Computed values

NiThP<sub>2</sub>O<sub>8</sub> in P-3m1 by r2SCAN+U shifted to the HSE06 gap → ordinary-ray index of refraction at a wavelength of 589 nm 1.77, index of refraction for c-polarized light (589 nm) 1.79
MoCs<sub>3</sub>F<sub>7</sub> in P4/mbm by r2SCAN+U shifted to the HSE06 gap → ordinary-ray index of refraction at a wavelength of 589 nm 1.58, index of refraction for c-polarized light (589 nm) 1.59
OsAc<sub>2</sub>NaO<sub>6</sub> in P2<sub>1</sub>/c by r2SCAN shifted to the HSE06 gap → refractive index at 589 nm at 4° to the c axis 2.18, real part of the refractive index at 589 nm with the electric field 42° off the a axis 2.20, refractive index at 589 nm in a direction 26° from the b axis 2.25
Cs2BaCu2F7 in I4/mmm by r2SCAN shifted to the HSE06 gap → ordinary-ray index of refraction at a wavelength of 589 nm 1.47, index of refraction for c-polarized light (589 nm) 1.11
CoGeSe in P2<sub>1</sub> by r2SCAN shifted to the HSE06 gap → refractive index at 589 nm normal to the ab plane 4.65, refractive index n<sub>a</sub> at 589 nm 4.94, refractive index along the b axis at 589 nm 4.99
SrVTeO6 in P312 by r2SCAN shifted to the HSE06 gap → ordinary-ray index of refraction at a wavelength of 589 nm 2.02, index of refraction for c-polarized light (589 nm) 1.86
NdSF in P4/nmm by r2SCAN shifted to the HSE06 gap → ordinary-ray index of refraction at a wavelength of 589 nm 2.49, index of refraction for c-polarized light (589 nm) 2.27 [lab value: refractive index 2.04 (tetragonal, PbFCl type, least principal value, immersion)]
SrLiC<sub>3</sub>O<sub>3</sub>N<sub>3</sub> in C2/c by r2SCAN shifted to the HSE06 gap → refractive index at 589 nm at 8° to the c axis 1.56, refractive index along the b axis at 589 nm 1.93, refractive index at 589 nm nearly normal to the bc plane 1.94
FeS<sub>2</sub>O<sub>8</sub> in R3 by r2SCAN+U shifted to the HSE06 gap → ordinary-ray index of refraction at a wavelength of 589 nm 1.70, index of refraction for c-polarized light (589 nm) 1.24
VIn<sub>2</sub>ZnO<sub>6</sub> in P1 by r2SCAN+U shifted to the HSE06 gap → principal refractive index at 589 nm (axis nearly normal to the ab plane) 2.10, refractive index at 589 nm in a direction 7° from the b axis 2.17, real part of the refractive index at 589 nm with the electric field 23° off the a axis 2.25
NaCaDyF6 in P3 by r2SCAN shifted to the HSE06 gap → ordinary-ray index of refraction at a wavelength of 589 nm 1.50, index of refraction for c-polarized light (589 nm) 1.51
Tm<sub>2</sub>NdRb<sub>3</sub>O<sub>6</sub> in C2/m by r2SCAN shifted to the HSE06 gap → refractive index at 589 nm normal to the ab plane 1.82, refractive index n<sub>a</sub> at 589 nm 1.89, refractive index along the b axis at 589 nm 1.89
B8 barium monoxide by r2SCAN shifted to the HSE06 gap → ordinary-ray index of refraction at a wavelength of 589 nm 2.04, index of refraction for c-polarized light (589 nm) 2.05 [lab value: BaO (Fm-3m): refractive index 1.98 (at 589 nm, made by fusion), refractive index 1.98 (at 589.3 nm, 293 K)]
ZrBr3 in P63/mcm by r2SCAN+rVV10 shifted to the HSE06 gap → ordinary-ray index of refraction at a wavelength of 589 nm 2.09, index of refraction for c-polarized light (589 nm) 0.27
ThLa<sub>2</sub>Se<sub>5</sub> in Pnma by r2SCAN+rVV10 shifted to the HSE06 gap → refractive index n<sub>a</sub> at 589 nm 3.15, refractive index along the b axis at 589 nm 3.18, index of refraction for c-polarized light (589 nm) 3.12
CePbKBr<sub>6</sub> in P-31c by r2SCAN+U shifted to the HSE06 gap → ordinary-ray index of refraction at a wavelength of 589 nm 1.74, index of refraction for c-polarized light (589 nm) 1.70